Computed values

Compound; Symmetry; Case; Method; Remark; Result
the gas-phase abstraction Ru(cod)(CO)3 + OH → Ru(cyclo[CH2CH2CHCHCH2CHCHCH])(CO)3 + H2O; -; cod: 1,5-cyclooctadiene; transition-state theory with Eckart tunneling on ωB97M-V//ωB97X-D3(BJ); "not checked against measurements; overstated, as the saddle lies below the reactants"; "log10 of the reaction probability per collision (100 °C, high-pressure limit) -1.1; log10 of the reaction probability per collision (200 °C, high-pressure limit) -1.7; log10 of the reaction probability per collision (300 °C, high-pressure limit) -2.0; log10 of the reaction probability per collision (400 °C, high-pressure limit) -2.2"
α-cristobalite SiO2(101) with 4.9 single silanols per nm²; -; "O atom (in HMnO; bonded to H and Mn; accepting an H bond from O) of the adsorbed product of the step O-Mn(EtCp)* + H2O → O-Mn(OH)* + EtCpH (earlier: Mn(EtCp)2 binds at O-H and loses EtCp as EtCpH), coverage 0.61 per nm²"; r2SCAN ΔSCF on r2SCAN+rVV10 geometries; "its lab check passed, but had no case like this; the product may have lower forms"; "core-level O 1s binding energy (from the vacuum level of the adsorbate-free surface, calibrated to one measured line) 537.58 eV; core-level O 1s binding-energy shift (relative to the substrate's own line) -0.39 eV; initial-state part of the O 1s shift (relative to the substrate's own line) -0.49 eV; final-state (screening) part of the O 1s shift (relative to the substrate's own line) 0.10 eV"
pristine GaAs(001) c(4×4)β; -; reaction AsH2C(CH3)3(g) → AsHC(CH3)3* + H* (dissociative adsorption) at the two atoms of one dimer (bare As and bare As), central member of a block of dimers, supercell area 1.28 nm²; rev-vdW-DF2//r2SCAN+rVV10; not checked against measurements; "adsorption energy before reaction (negative if bound) -0.46 eV; reaction energy (from the separated reactants to the product, at the best site found) -0.54 eV"
O out-diffusion at the Ni/Si-terminated NiSi(010) surface; -; b < a < c setting, least strongly bound O of an adlayer of 10.4 nm⁻² (6/cell), others kept on the surface, most stable subsurface site (≤ 2.15 Å deep) → most stable surface site; RPBE on rescaled rev-vdW-DF2 geometries; "not checked against measurements; a whole plane shifted sideways, so it may depend on the slab's size; metastable, as a structure with another adatom moved lies lower"; overall barrier (without zero-point energy) 1.01 eV
clean Ni(111); -; ordered monolayer of the carboxylic acid C5H10O2 (R-COOH → RCOO* + ½ H2, R = butyl), 5.5 molecules per square nanometre, with 2 in the computational cell; BEEF-vdW on rev-vdW-DF2 geometries; "this kind of calculation missed its lab check; such changes were mostly too negative"; change in work function on coating -1.35 eV
Ru; Fm-3m; in uniaxial strain normal to (111), lateral lattice held; r²SCAN; run without spin, though a magnetic state lies lower at the highest stress; stiffness of the softest long-wavelength acoustic wave (at 3% tensile strain) 110.2 GPa
anatase TiO2(001) hydroxylated to 4.7 terminal OH groups/nm²; -; "surface O atom (bonded to H and 2 Ti; 0.9 Å below the adsorbate-free surface's top heavy atom) beside the adsorbed product of the step OH* + MeSO3H → O3SMe* + H2O, 0.78 nm⁻² coverage"; r2SCAN on r2SCAN+rVV10 geometries; "the real surface's full reconstruction is left out; the product may have lower forms"; "Bader charge of O (ground state) -1.24 e; Bader charge of O (with the core hole, counting its charge) -0.87 e"
amorphous In-Ga-O with In:Ga = 3:1; -; "O atom (neighbours In at 2.12 Å (which has 5 O), In at 2.12 Å (6 O), In at 2.18 Å (5 O); 2.54 Å from the defect) at an O vacancy holding one H (charge +1; as H on metal; the missing O was bonded to 3 In and 1 Ga; nearest metals Ga at 2.0 Å, In at 2.1 Å, In at 2.2 Å, In at 2.4 Å and In at 3.6 Å)"; HSE06 ΔSCF on r2SCAN geometries; "not checked against measurements; a learned potential made the glass; without the cell's charged background, about 0.2 eV higher per unit of positive charge"; core-level O 1s binding-energy shift (relative to its element's mean in the defect-free film) -0.20 eV